Formula  System  Functional  Remark  Result
gaseous B(OEt)3  name: triethoxyborane (TEB)  r²SCAN-D4//ωB97X-D3(BJ)  not checked against measurements  IE_v 9.37 eV; adiabatic IP 9.23 eV
gaseous NbO(OMe)2  name: dimethoxooxoniobium  ωB97M-V//ωB97X-D3(BJ)  not checked against measurements  IE_v 7.47 eV; adiabatic IP 7.16 eV; EA_v 0.70 eV; EA_adiab 0.88 eV; vertical detachment energy of the anion 0.95 eV
gaseous Ta(NtBu)(NMe2)2  name: (tert-butylimido)bis(dimethylamido)tantalum  ωB97M-V//ωB97X-D3(BJ)  not checked against measurements  IE_v 6.43 eV; adiabatic IP 5.95 eV; EA_v 0.44 eV; EA_adiab 0.52 eV; vertical detachment energy of the anion 0.54 eV
gaseous TiCp(NH2)  name: amido(cyclopentadienyl)titanium  ωB97M-V//ωB97X-D3(BJ)  not checked against measurements  IE_v 6.09 eV; adiabatic IP 6.00 eV